First-principles data

Compound & Space group & System & Theory & Remark & Result \\
\hline
rhombohedral Al2 Hf1 Sc4(10$\bar{1}$1) surface & R$\bar{3}$m & 8.2 Å thin film & DFT-PBEsol & - & workfunction 2.97 eV \\
FeSi2 & P4/mmm & - & PBEsol+DMFT & - & max. long-lived d moment (PM state) 0.189 Bohr magnetons; largest instantaneous d-shell moment m$_{inst}$ 1.572 Bohr magnetons \\
C1 Nb2 & - & (010) slab, approx. thickness 8 Å, Zr instead of the outermost Nb & HISS & - & calculated band gap 0.00 eV \\
rhombohedral Fe1 La2 O6 Sn1 & R$\bar{3}$ & zirconium-for-lanthanum substitution, site fraction 1/6 & hybrid DFT (HSE06) & not the ground state; doubtful & calculated widest DOS gap near the Fermi level E$_{F}$ 1.821 eV \\
monoclinic Cl1 K2 N2 & C2/m & - & DFT (LDA) & doubtful: it includes the strain energy of another functional's geometry & ΔE$_{f}$ -1.04 eV per atom \\
monoclinic Au4 Cu2 Zn3(010) surface & C2/m & 7.6 Å thin film & vdW-DF3-opt1 & - & workfunction 4.84 eV \\
layered hexagonal MgMoN$_{2}$(11$\bar{2}$0) surface & - & 5.8 Å thin film & DFT (r2SCAN) & - & EA 3.32 eV \\
V2Pd3 & I4/mmm & (110) surface, 3.8 Å film & hybrid DFT (HSE06) & - & workfunction 4.39 eV \\